Al₃BP₄ in P4̄3m by DFT (r2SCAN) -> elastic shear modulus 65 GPa, modulus of elasticity in tension 160 GPa
half-Heusler CoVSb by DFT (r2SCAN) -> net magnetization 0.3 μB/atom [observed: saturation moment per atom = 0.06 μB (C1b, annealed at 850 C, weak itinerant ferromagnet, static magnetization)]
bismuth titanium oxide (Bi₂TiO₅) in Cmc2₁ by r2SCAN+rVV10 -> formation energy from the elements -2.1 eV/atom
strontium calcium oxide (Sr₄CaO₅) in I4/m by HSE06, with r2SCAN's spin-orbit correction -> calculated photodiode Eg 4.87 eV
CClF₃ in Cmc2₁ by BSE on r2SCAN -> C K-edge linear dichroism 20.80 Mb, Bethe-Salpeter exciton binding energy Eb of the first C 1s absorption peak 6.9 eV
rubidium iron fluoride (Rb₂FeF₄) in I4/mmm by hybrid DFT (HSE06) -> net magnetization 0.0 μB/atom
antiperovskite Sr₃SbN in Pm3̄m by r2SCAN+rVV10 -> V/N 28 Å³/atom
TeS2 in R-3m by r2SCAN+rVV10 -> elastic shear modulus 17 GPa, modulus of elasticity in tension 44 GPa